Simulation summary

Calculations on PbSc2Te4 [C2/m] (temperature: 300, carriers: electrons, doping: 19) with DFT-r2SCAN yield a second-best-axis μ_n at 300 K computed with AMSET of 50 cm2/V·s, a ratio of POP to total scattering rate for electrons in the pristine crystal at T = 300 K of 98 %, an electron POP scattering rate at 300 K (undoped crystal) of 76.1 per ps, a μ_n from AMSET at 300 K and 10¹⁹ electrons/cm³ of 54 cm2/V·s, an AMSET n-type conductivity at 300 K for n = 10¹⁹ cm⁻³ of 86 S/cm and a peak n-type thermoelectric power factor S²σ at 300 K along the most favorable axis, from AMSET of 14.1 μW/(cm K²).
With DFT-r2SCAN, we obtain for ZrSnO4 [Cmmm] (temperature: 300, carriers: electrons, doping: 19) a second-best-axis μ_n at 300 K computed with AMSET of 150 cm2/V·s, a ratio of POP to total scattering rate for electrons in the pristine crystal at T = 300 K of 97 %, an electron POP scattering rate at 300 K (undoped crystal) of 28.4 per ps, a μ_n from AMSET at 300 K and 10¹⁹ electrons/cm³ of 123 cm2/V·s, an AMSET n-type conductivity at 300 K for n = 10¹⁹ cm⁻³ of 196 S/cm and a peak n-type thermoelectric power factor S²σ at 300 K along the most favorable axis, from AMSET of 4.6 μW/(cm K²).